compound	symmetry	system	functional	result
Ti₃Mn	Fm3̄m	double counting: fixed, bands: r2scan, kelvin: 600	r²SCAN+DMFT at 600 K with a fixed double counting	resistivity change with the assumed scattering rate scaled by 0.1 80 %
AgAlSeS	I212121	-	HSE06	E_f -0.8 eV atom⁻¹
Co₅Rh	Cm	-	PBEsol	density 9.96 g/cm³; signed distance to the hull of all other phases (positive above) 35 meV atom⁻¹; density of states at the Fermi energy 1.00 per eV per atom
ruarsite (RuAsS)	-	-	PBEsol, with the gap widened to HSE06's	high-frequency dielectric constant with the band gap corrected to the HSE06 value 16.6; static dielectric constant ε0 with a scissor correction to the HSE06 gap 24.8